Calculated properties

TaWN [No. 129]
functional: PET-OMat-S (machine-learned potential)
shear modulus (Hill average): 157.6 GPa
Young's modulus (Hill average): 405.6 GPa
elastic constant C11: 508.9 GPa
elastic constant C12: 272.2 GPa
elastic constant C13: 189.1 GPa
elastic constant C33: 534.3 GPa

SrAlBi₂ [No. 123]
functional: PET-MAD-S 1.6 (machine-learned potential)
shear modulus (Hill average): 15.62 GPa
Young's modulus (Hill average): 41.52 GPa
elastic constant C11: 54.45 GPa
elastic constant C12: 40.84 GPa
elastic constant C13: 28.57 GPa
elastic constant C33: 59.76 GPa